{"compound": "Y3Sc2", "space_group": "#15", "system": "(001) surface, t_film = 12.4 Å", "method": "HISS", "vacuum work function [eV]": 3.1}
{"compound": "Sr2Ag", "space_group": "#12", "system": "(010) surface, t_film = 8.6 Å", "method": "PBEsol", "vacuum work function [eV]": 2.7}
{"compound": "MgZrNi2", "system": "(110) thin film, around 9 angstroms thick, outermost magnesium swapped out for aluminum", "method": "PBEsol", "vacuum work function [eV]": 3.9}
{"compound": "Y2Nb2C3", "space_group": "C2/m", "system": "(110) surface, 9.7 Å film", "method": "r²SCAN", "vacuum work function [eV]": 2.4}
{"compound": "Ti3VC2N2", "space_group": "#12", "system": "(010) surface, t_film = 4.5 Å", "method": "HSE06", "vacuum work function [eV]": 3.7}
{"compound": "MoCo2Pt", "system": "(100) thin film, around 7 angstroms thick, outermost cobalt swapped out for nickel", "method": "TM", "vacuum work function [eV]": 5.0}
{"compound": "Rh2Si", "space_group": "#62", "system": "(100) surface, t_film = 10.7 Å", "method": "r2SCAN+rVV10", "vacuum work function [eV]": 4.5}
{"compound": "TiTaMo3", "space_group": "#42", "system": "(010) surface, t_film = 9.1 Å", "method": "HSE06", "vacuum work function [eV]": 4.7}
{"compound": "UNI", "system": "freestanding sheet", "method": "r²SCAN", "remark": "doubtful", "vacuum work function [eV]": 4.5}
{"compound": "Pd5S2", "space_group": "C2/c", "system": "(001) surface, 8.0 Å film", "method": "r²SCAN", "vacuum work function [eV]": 5.2}
{"compound": "LaYNiCu", "space_group": "Amm2", "system": "(010) surface, 3.8 Å film", "method": "HSE06", "remark": "doubtful", "vacuum work function [eV]": 2.6}
{"compound": "Mg2Sc3Ni2", "system": "(110) thin film, thickness ≈ 11 Å, indices referred to the ordered cell, In substituted for the outermost Mg", "method": "HSE06", "vacuum work function [eV]": 3.9}
{"compound": "CoCu3In6", "space_group": "#156", "system": "(11-20) surface, t_film = 6.7 Å", "method": "r²SCAN", "vacuum work function [eV]": 4.4}
{"compound": "Nb6WPd", "space_group": "#139", "system": "(100) surface, t_film = 6.9 Å", "method": "PBEsol", "vacuum work function [eV]": 4.5}
{"compound": "ZrV3C4", "space_group": "R-3m", "system": "(11-20) surface, 7.5 Å film", "method": "LDA", "vacuum work function [eV]": 3.8}
{"compound": "La2Pd6B", "space_group": "#164", "system": "(0001) surface, t_film = 21.2 Å", "method": "r2SCAN+SOC", "vacuum work function [eV]": 3.8}